Calculated properties

ScInMn2O6 [R3, #146], substitutional Ge on the In site, 1 in 4
functional: PBEsol+DMFT
largest long-lived d-shell local moment in the paramagnetic state: 4.780 Bohr magnetons
largest unscreened (instantaneous) d-shell local moment: 4.802 Bohr magnetons

VW4CN4 [P3m1, #156], substitutional P on the N site (site 4 of 4), 1 in 16
functional: PBEsol+DMFT
largest long-lived d-shell local moment in the paramagnetic state: 0.131 Bohr magnetons
largest unscreened (instantaneous) d-shell local moment: 1.714 Bohr magnetons

pyrite-type PdSe2, substitutional Be on the Pd site, 1 in 16
functional: PBEsol+DMFT
largest long-lived d-shell local moment in the paramagnetic state: 0.094 Bohr magnetons
largest unscreened (instantaneous) d-shell local moment: 0.894 Bohr magnetons

La2RuRh3Si2P2 [C2]
functional: PBEsol+DMFT
largest long-lived d-shell local moment in the paramagnetic state: 0.103 Bohr magnetons
largest unscreened (instantaneous) d-shell local moment: 1.453 Bohr magnetons
mass enhancement factor: 1.090

Co2NiAl5 [R-3m, #166], substitutional Hg on the Al site (site 3 of 3), 20% Hg
functional: PBEsol+DMFT
largest long-lived d-shell local moment in the paramagnetic state: 0.797 Bohr magnetons
largest unscreened (instantaneous) d-shell local moment: 1.573 Bohr magnetons

NbCo2 [Fd-3m, #227], substitutional Fe on the Nb site, 1 in 8
functional: PBEsol+DMFT
largest long-lived d-shell local moment in the paramagnetic state: 1.564 Bohr magnetons
largest unscreened (instantaneous) d-shell local moment: 2.243 Bohr magnetons

B2 TiCo [Pm-3m, #221]
functional: PBEsol+DMFT
largest long-lived d-shell local moment in the paramagnetic state: 0.491 Bohr magnetons
largest unscreened (instantaneous) d-shell local moment: 1.627 Bohr magnetons

Mn12Co4Al15Ge [I4mm, #107]
functional: PBEsol+DMFT
largest long-lived d-shell local moment in the paramagnetic state: 2.613 Bohr magnetons
largest unscreened (instantaneous) d-shell local moment: 3.005 Bohr magnetons

CaFeSbO5 [C2/c, #15], substitutional Mn on the Fe site, 1 in 4
functional: PBEsol+DMFT
largest long-lived d-shell local moment in the paramagnetic state: 4.671 Bohr magnetons
largest unscreened (instantaneous) d-shell local moment: 4.702 Bohr magnetons

Ti2Pt3 [Fmmm]
functional: PBEsol+DMFT
largest long-lived d-shell local moment in the paramagnetic state: 0.081 Bohr magnetons
largest unscreened (instantaneous) d-shell local moment: 1.553 Bohr magnetons
mass enhancement factor: 1.108

WMo2VS8 [P3m1, #156]
functional: PBEsol+DMFT
largest long-lived d-shell local moment in the paramagnetic state: 0.532 Bohr magnetons
largest unscreened (instantaneous) d-shell local moment: 1.832 Bohr magnetons

FeCo3Ge [Cmcm]
functional: PBEsol+DMFT
largest long-lived d-shell local moment in the paramagnetic state: 2.463 Bohr magnetons
largest unscreened (instantaneous) d-shell local moment: 2.692 Bohr magnetons

ordered Fe3Ge0.5Si0.5 [P4/mmm, #123], neutral Fe antisite on the Ge site, 32-atom cell
functional: PBEsol+DMFT
largest long-lived d-shell local moment in the paramagnetic state: 1.379 Bohr magnetons
largest unscreened (instantaneous) d-shell local moment: 2.120 Bohr magnetons

ScNbAs [Fmmm, #69]
functional: PBEsol+DMFT
largest long-lived d-shell local moment in the paramagnetic state: 0.076 Bohr magnetons
largest unscreened (instantaneous) d-shell local moment: 1.704 Bohr magnetons
mass enhancement factor: 1.053

Heusler FeCo2Ge [Fm-3m], Ir substituting for Co, 1 in 16
functional: PBEsol+DMFT
largest long-lived d-shell local moment in the paramagnetic state: 2.588 Bohr magnetons
largest unscreened (instantaneous) d-shell local moment: 2.773 Bohr magnetons

CoCN2 [P63/mmc, #194], neutral N antisite on the C site, 32-atom cell
functional: PBEsol+DMFT
largest long-lived d-shell local moment in the paramagnetic state: 0.383 Bohr magnetons
largest unscreened (instantaneous) d-shell local moment: 1.382 Bohr magnetons

MgHfPd2 [Cmmm]
functional: PBEsol+DMFT
largest long-lived d-shell local moment in the paramagnetic state: 0.018 Bohr magnetons
largest unscreened (instantaneous) d-shell local moment: 0.708 Bohr magnetons
mass enhancement factor: 1.008

ZrFeCo4 [F-43m, #216], substitutional Pt on the Fe site, 1 in 4
functional: PBEsol+DMFT
largest long-lived d-shell local moment in the paramagnetic state: 2.680 Bohr magnetons
largest unscreened (instantaneous) d-shell local moment: 2.849 Bohr magnetons

Ni3C [R-3c]
functional: PBEsol+DMFT
largest long-lived d-shell local moment in the paramagnetic state: 0.062 Bohr magnetons
largest unscreened (instantaneous) d-shell local moment: 1.051 Bohr magnetons

CaMnFeSi2 [I-4m2, #119], substitutional Cr on the Fe site, 1 in 5
functional: PBEsol+DMFT
largest long-lived d-shell local moment in the paramagnetic state: 2.488 Bohr magnetons
largest unscreened (instantaneous) d-shell local moment: 3.033 Bohr magnetons

Ag2Cr2SiS6 [C2/m], I substituting for S (3-fold site), 1 in 18
functional: PBEsol+DMFT
remark: not the ground state
largest long-lived d-shell local moment in the paramagnetic state: 3.484 Bohr magnetons
largest unscreened (instantaneous) d-shell local moment: 3.659 Bohr magnetons

LaMo2Si2C [P4/mmm, #123]
functional: PBEsol+DMFT
largest long-lived d-shell local moment in the paramagnetic state: 0.136 Bohr magnetons
largest unscreened (instantaneous) d-shell local moment: 1.725 Bohr magnetons
mass enhancement factor: 1.099

HfW2RuO8 [Cmm2, #35], substitutional Cl on the O site (site 1 of 4), 1 in 16
functional: PBEsol+DMFT
largest long-lived d-shell local moment in the paramagnetic state: 0.256 Bohr magnetons
largest unscreened (instantaneous) d-shell local moment: 1.421 Bohr magnetons

FeCo3Ni8 [P-31m, #162], substitutional Au on the Ni site (next to 3 Fe and 9 Ni), 1 in 24
functional: PBEsol+DMFT
largest long-lived d-shell local moment in the paramagnetic state: 2.517 Bohr magnetons
largest unscreened (instantaneous) d-shell local moment: 2.745 Bohr magnetons

TiWCo6Al4 [Pmmm]
functional: PBEsol+DMFT
largest long-lived d-shell local moment in the paramagnetic state: 0.543 Bohr magnetons
largest unscreened (instantaneous) d-shell local moment: 1.585 Bohr magnetons
mass enhancement factor: 1.623

B2 CoAl [Pm-3m, #221], substitutional Cd on the Al site, 1 in 16
functional: PBEsol+DMFT
largest long-lived d-shell local moment in the paramagnetic state: 0.134 Bohr magnetons
largest unscreened (instantaneous) d-shell local moment: 1.321 Bohr magnetons

CrNi5 [P4/mmm], (110) surface, 3.5 Å film
functional: PBEsol+DMFT
largest long-lived d-shell local moment in the paramagnetic state: 1.233 Bohr magnetons
largest unscreened (instantaneous) d-shell local moment: 2.474 Bohr magnetons
mass enhancement factor: 3.073

AlNbCN [P3m1, #156]
functional: PBEsol+DMFT
largest long-lived d-shell local moment in the paramagnetic state: 0.151 Bohr magnetons
largest unscreened (instantaneous) d-shell local moment: 1.615 Bohr magnetons

Cr5S8 [C2/m], P substituting for S (site 2 of 3), 1 in 16
functional: PBEsol+DMFT
remark: not the ground state
largest long-lived d-shell local moment in the paramagnetic state: 3.162 Bohr magnetons
largest unscreened (instantaneous) d-shell local moment: 3.400 Bohr magnetons

MnPdP [P4/nmm, #129], neutral missing Mn atom, 24-atom cell
functional: PBEsol+DMFT
largest long-lived d-shell local moment in the paramagnetic state: 1.840 Bohr magnetons
largest unscreened (instantaneous) d-shell local moment: 2.542 Bohr magnetons

Pb2FeNbO6 [I4/mmm, #139], substitutional Sn on the Pb site, 1 in 6
functional: PBEsol+DMFT
remark: not the ground state
largest long-lived d-shell local moment in the paramagnetic state: 4.663 Bohr magnetons
largest unscreened (instantaneous) d-shell local moment: 4.695 Bohr magnetons

D019 MoCo3, substitutional W on the Mo site, 16.7% W
functional: PBEsol+DMFT
largest long-lived d-shell local moment in the paramagnetic state: 0.234 Bohr magnetons
largest unscreened (instantaneous) d-shell local moment: 1.766 Bohr magnetons